| Formula | Space group | Theory | Energy of formation [eV/atom] |
|---|---|---|---|
| tetragonal LiCu5V2S8 | P-42m, No. 111 | HSE06 | -0.8 |